Simulation summary

| Formula | Space group | System | Theory | Remark | Result | expt. |
|---|---|---|---|---|---|---|
| monoclinic Mg2 N4 Ta1 V1 | P2/m, #10 | - | PBEsol+DMFT | - | calculated band gap 0.00 eV | - |
| tetragonal Al4 Hf1 Ta2 | I4/mmm, #139 | - | DFT-HSE06 | - | cell volume per atom 17.3 Å³ per atom | - |
| ScRuNiAl | F-43m | - | PET-OMat-S (machine-learned potential) | - | Voigt–Reuss–Hill shear modulus 72.74 GPa; isotropic Young's modulus in the Voigt–Reuss–Hill (VRH) scheme 188.2 GPa; second-order elastic constant C11 242.9 GPa; second-order elastic constant C12 106.4 GPa; second-order elastic constant C44 75.91 GPa; νH 0.293 | - |
| HfTiMoPd | F-43m | on the lattice of HfTiMoCu | DFT-PBEsol | - | electron-phonon mass enhancement parameter λ 0.121; electron mean free path at 300 K 16.72 nm | - |
| monoclinic Cu1 Sn2 | C2/c, #15 | - | r²SCAN+SOC | - | calculated band gap 0.00 eV | - |
| rhombohedral Os3 Ru1 Se8 | R-3, #148 | - | PET-OMAD-S (machine-learned potential) | - | heat of formation -0.31 eV/atom | - |
| tetragonal Al2 N4 Si1 Zn1 | I-42m, #121 | - | DFT-PBEsol | - | min. optical phonon freq. at Γ (imag. as negative) 213.1 cm^-1; average ε∞ 4.972; long-wavelength index of refraction (isotropic average) 2.230; birefringence n∥ − n⊥ relative to the optic axis -0.026 | - |
| orthorhombic Ge3 Ru1 Si1 W1 | Amm2, #38 | - | DFT-PBEsol | without LO-TO splitting | ω_max(Γ) 331 cm^-1 | - |
| tetragonal Bi2 Ga1 In1 | I-42d, #122 | - | PET-OMat-S (machine-learned potential) | - | cell volume per atom 37.0 Å³ per atom | - |
| orthorhombic N1 Ti6 | Cmmm, #65 | - | HSE12 | without LO-TO splitting | ω_max(Γ) 712 cm^-1 | - |
| γ-cesium lead iodide | Pnma, #62 | biaxially strained by -1% in the (001) plane | DFT-r2SCAN | - | min. optical phonon freq. at Γ (imag. as negative) 16.78 cm^-1 | - |
| tetragonal Ga1 Nb1 Ni2 | P4/mmm, #123 | - | OFR2 | - | calculated band gap 0.00 eV | Ga1 Nb1 Ni2 (Heusler, Fm-3m): band gap = 0 eV (a metal, no gap) |
| ilmenite-type manganese metagermanate | R-3, #148 | - | optB88-vdW | - | net magnetic moment μ 0.00 μ_B/atom | - |
| tetragonal Au1 Sr1 Zn3 | I4mm, #107 | - | DFT-PBEsol | - | cell volume per atom 20.1 Å³ per atom | - |
| orthorhombic Cs1 Mg1 P3 Zn3 | Pmm2, #25 | - | DFT-PBEsol | without LO-TO splitting | ω_max(Γ) 380 cm^-1 | - |
| monoclinic Al2 Li2 Se3 Te1 | C2, #5 | - | DFT-PBEsol | - | B0 36 GPa | - |